Calculated properties

the aqueous cleavage of the Si-N bond of Si(NHSiH3)2F-NHSiH3 (a cluster model of silicon nitride) by HF with HCl, 3 further explicit waters, etchant at 1 mol/L, its parts already together, associative path | ωB97M-V/SMD//B3LYP-D4 (remark: this method missed its lab check) | free energy of adduct intermediate IM3 with respect to the isolated reactants at 25 °C: -55.2 kJ mol⁻¹ | ΔG of adduct intermediate IM4 with respect to the separate reactants at 25 °C: -37.4 kJ mol⁻¹ | G(TS5) − G(separated reactants) at 25 °C for the step with 2 H transfers: -18.7 kJ mol⁻¹ | ΔG for forming the fifth intermediate, an adduct, from the separate reactants at 25 °C: -81.4 kJ mol⁻¹ | TS6 Gibbs energy vs. free reactants (Si-N bond rupture, 25 °C): -35.0 kJ mol⁻¹ | ΔG of the product complex vs. separated reactants (25 °C): -80.0 kJ mol⁻¹
the aqueous cleavage of the Zr-O bond of Zr(OH)3-OZr(OH)3 (a cluster model of ZrO2) by HF2⁻, 3 further explicit waters, etchant at 1 mol/L, a path on which the metal first binds the new group | ωB97M-V/C-PCM//B3LYP-D4 (remark: this method missed its lab check; includes the metal's uptake of water; the metal may hold too few waters; forms with a further bridge, which can be much lower, were left out) | G_rel of intermediate 3 (bond intact, new non-H2O ligand on metal, zero at separated reactants, 25 °C): -165.1 kJ mol⁻¹ | ΔG_TS4 relative to the sum of the isolated reactants (transfer of 2 H, T = 25 °C): -113.1 kJ mol⁻¹ | Gibbs energy of the fourth intermediate relative to the separated reactants (with the bond whole and a new group other than water on the metal, 25 °C): -118.5 kJ/mol | ΔG(TS5, Zr-O breaking) at 25 °C relative to separated reactants: -103.6 kJ mol⁻¹ | ΔG of the product complex vs. separated reactants (25 °C): -146.7 kJ mol⁻¹
HF2⁻ attack on a TiF3-OTi(OH)3 cluster representing TiO2 with Ti–O bond rupture in aqueous medium, 3 further explicit waters, etchant at 1 mol/L, a path on which the metal first binds the new group | ωB97M-V/C-PCM//B3LYP-D4 (remark: this method missed its lab check; includes the metal's uptake of water; the metal may hold too few waters; forms with a further bridge, which can be much lower, were left out) | G_rel of intermediate 3 (bond intact, new non-H2O ligand on metal, zero at separated reactants, 25 °C): -91.0 kJ mol⁻¹ | relative Gibbs energy of TS4 (Ti-O bond breaking, 25 °C, separated reactants set to zero): -45.3 kJ mol⁻¹ | ΔG of the product complex vs. separated reactants (25 °C): -85.5 kJ mol⁻¹
F⁻-induced Si–N scission of Si(OSiH3)2(OH)-NHSiH3 (SiON cluster model) in water, 3 further explicit waters, etchant at 1 mol/L, associative path | ωB97M-V/C-PCM//B3LYP-D4 (remark: this method missed its lab check) | free energy of adduct intermediate IM3 with respect to the isolated reactants at 25 °C: 43.6 kJ mol⁻¹ | ΔG of the product complex vs. separated reactants (25 °C): 9.2 kJ mol⁻¹